Simulation summary

According to r2SCAN meta-GGA, B2 Fe7 Y3 [R3̄m] has a nearest neighbours (Fe–B) of 2.11 Å, a nearest neighbours (Fe–Fe) of 2.56 Å and a nearest neighbours (Y–Fe) of 3.00 Å.
At the r2SCAN meta-GGA level, Li2NpPuS4 [P2/m] shows a nearest neighbours (Li–S) of 2.77 Å, a nearest neighbours (Np–S) of 2.79 Å and a nearest neighbours (Pu–S) of 2.79 Å.
At the r2SCAN+U+rVV10 level, Ag1 Cl6 Mn1 Sb1 [P3̄1c] shows a nearest neighbours (Mn–Cl) of 2.54 Å, a nearest neighbours (Sb–Cl) of 2.66 Å and a nearest neighbours (Ag–Cl) of 2.74 Å.
At the r2SCAN meta-GGA level, Cr4 Ga1 Ge1 N2 [P6̄m2] shows a nearest neighbours (Cr–N) of 2.02 Å, a nearest neighbours (Cr–Ge) of 2.59 Å and a nearest neighbours (Cr–Ga) of 2.67 Å.